PBEsol predicts that cubic ScNi4Zn (space group F-43m) has a min. optical phonon freq. at Γ (imag. as negative) of 106.1 cm^-1, a λ of 0.197 and an electronic mean free path at T = 300 K of 7.869 nm. PBEsol predicts that Li2CdBr4 (space group P-42m) has a min. optical phonon freq. at Γ (imag. as negative) of 44.51 cm^-1, a ⟨ε_∞⟩ of 3.249, a directionally averaged long-wavelength refractive index of 1.802 and a birefringence (n_e − n_o) of 0.007. SevenNet-l3i5 (machine-learned potential) predicts that tetragonal Rb2PdF5 (space group P4/mmm) (-1.2% biaxial strain in the (100) plane) has a min. optical phonon freq. at Γ (imag. as negative) of 46.82 cm^-1. PET-OMat-S (machine-learned potential) predicts that tetragonal Ta5Pd (space group P4/mmm) has a min. optical phonon freq. at Γ (imag. as negative) of 67.14 cm^-1. HSE06 gives orthorhombic LiRhF4 (space group Cmmm) (+1.2% uniaxial strain along [010]) a min. optical phonon freq. at Γ (imag. as negative) of 70.00 cm^-1. rVV10 gives monoclinic WMo2S4Te2 (space group Cm) (-1% uniaxial strain along [010]) a min. optical phonon freq. at Γ (imag. as negative) of 84.51 cm^-1. PBEsol predicts that C16 Zr2Ni (+2.25% uniaxial strain along [110], other dimensions held) has a min. optical phonon freq. at Γ (imag. as negative) of 120.7 cm^-1. r²SCAN gives CuSeO3 (space group P21/m) (remark: doubtful) a min. optical phonon freq. at Γ (imag. as negative) of -530.4 cm^-1.